First-principles data

Formula  Symmetry  Functional  Result
La₄GeS₃  I4/mmm  r2SCAN+rVV10  heat of formation -2.14 eV/atom
Ga₃Pd₂  P3̄m1  r2SCAN  lightness in the CIE L*a*b* color space 80; CIE 1976 a* coordinate -1; b* (CIELAB color) 2; CIELAB chroma C* 2
ZnCu₂Pd₃  P3̄m1  r2SCAN  resistivity–mean free path product along the worst axis 14.9 ×10⁻¹⁶ Ω m²
Rb3AgHg2Cl8  P-3m1  r2SCAN+rVV10  me* 0.46 mₑ